First-principles data

crystal & space group & theory & theoretical band gap [eV] \\
\hline
LaBi3Se6 & P21/m & HSE06 & 1.57 \\
Ag$_2$SbTeS$_4$ & C2/c, No. 15 & r2SCAN & 0.00 \\